compound & space group & case & experiment & theory & result \\
\hline
NiPd & No. 63 & spins alternating (100) planes & - & DFT (r2SCAN) & D$_{calc}$ 10.53 g/cc; ⟨d$_{NN}$⟩ 2.476 Å \\
hafnium silicate & No. 216 & -2.4% uniaxial strain along [110] & unstrained HfSiO4 (hafnon, zircon type, I41/amd): density 7 g/cm³ & DFT (r2SCAN) & D$_{calc}$ 3.281 g/cc; ⟨d$_{NN}$⟩ 1.667 Å; shortest Hf nearest-neighbour distance 1.921 Å; longest Hf–X distance (X = first-shell neighbor) 1.934 Å; average lateral strain 0.939 % \\
Mo$_{3}$S$_{2}$Se$_{3}$Te & No. 8 & - & - & r2SCAN+D3(BJ) & D$_{calc}$ 6.502 g/cc; ⟨d$_{NN}$⟩ 2.480 Å; a-axis length 5.709 Å; length of lattice vector b 9.891 Å; cell parameter along the c axis 6.777 Å; β angle of the conventional unit cell 107.0 degrees \\
Sb7O5F11 & C2 & - & - & DFT (PBEsol) & D$_{calc}$ 5.628 g/cc; ⟨d$_{NN}$⟩ 2.082 Å; a-axis length 13.91 Å; length of lattice vector b 5.449 Å; cell parameter along the c axis 8.988 Å; β angle of the conventional unit cell 98.77 degrees \\
HgMg$_{4}$Se$_{2}$Te$_{3}$ & No. 160 & - & - & hybrid DFT (HSE06) & D$_{calc}$ 4.486 g/cc; ⟨d$_{NN}$⟩ 2.697 Å; a-axis length 4.445 Å; cell parameter along the c axis 54.42 Å; average nearest-neighbor distance at the 4-coordinate Mg site 2.716 Å \\
Sb$_{3}$Te$_{4}$ & No. 176 & - & - & DFT (r2SCAN) & D$_{calc}$ 5.892 g/cc; ⟨d$_{NN}$⟩ 2.936 Å; a-axis length 11.30 Å; cell parameter along the c axis 4.466 Å; mean first-shell distance at the Te site 3.095 Å \\
AuScSe$_{2}$ & No. 156 & - & - & DFT (PBEsol) & D$_{calc}$ 7.242 g/cc; ⟨d$_{NN}$⟩ 2.573 Å; a-axis length 3.996 Å \\
AlAs$_{5}$B$_{2}$Ga$_{2}$ & No. 8 & - & - & DFT (r2SCAN) & D$_{calc}$ 4.958 g/cc; ⟨d$_{NN}$⟩ 2.214 Å \\
Pt$_{7}$Ti & No. 225 & - & - & DFT (r2SCAN) & D$_{calc}$ 19.25 g/cc; ⟨d$_{NN}$⟩ 2.783 Å; a-axis length 7.872 Å; average nearest-neighbor distance at the 12-coordinate Pt site 2.783 Å \\
TiNb2Ga3 & Cmmm & - & - & DFT (r2SCAN) & D$_{calc}$ 7.657 g/cc; ⟨d$_{NN}$⟩ 2.789 Å; a-axis length 3.955 Å; length of lattice vector b 11.91 Å; cell parameter along the c axis 4.078 Å; average nearest-neighbor distance at the 12-coordinate Nb site 2.834 Å \\
LaSn$_{2}$SrZn$_{2}$ & No. 164 & - & - & DFT (r2SCAN) & D$_{calc}$ 6.006 g/cc; ⟨d$_{NN}$⟩ 2.897 Å; a-axis length 4.558 Å; cell parameter along the c axis 9.140 Å; average nearest-neighbor distance at the 12-coordinate La site 3.373 Å \\
AgSeTeY & No. 166 & - & - & DFT (PBEsol) & D$_{calc}$ 6.416 g/cc; ⟨d$_{NN}$⟩ 2.786 Å; a-axis length 4.546 Å; cell parameter along the c axis 35.00 Å; average nearest-neighbor distance at the 7-coordinate Y site 3.005 Å \\
mercurous iodide & No. 139 & - & density 7.7 g/cm³ (tetragonal, X-ray density), a = 4.93, c = 11.63 Å (HgCl type) & HSE06+D3 & D$_{calc}$ 7.306 g/cc; ⟨d$_{NN}$⟩ 2.678 Å; a-axis length 5.045 Å; cell parameter along the c axis 11.70 Å; mean first-shell distance at the I site 2.733 Å \\
Cs$_{2}$NaP & No. 194 & - & - & DFT (PBEsol) & D$_{calc}$ 3.506 g/cc; ⟨d$_{NN}$⟩ 3.290 Å; a-axis length 5.198 Å; average nearest-neighbor distance at the 11-coordinate Cs site 3.796 Å \\
CoGaNi$_{2}$ & No. 123 & - & - & DFT (PBEsol) & D$_{calc}$ 9.271 g/cc; ⟨d$_{NN}$⟩ 2.484 Å; a-axis length 3.513 Å; cell parameter along the c axis 3.570 Å; average nearest-neighbor distance at the 12-coordinate Ga site 2.498 Å \\
AgCuGaY & No. 216 & - & - & DFT (PBEsol) & D$_{calc}$ 7.800 g/cc; ⟨d$_{NN}$⟩ 2.836 Å; a-axis length 6.550 Å; average nearest-neighbor distance at the 8-coordinate Ga site 2.836 Å \\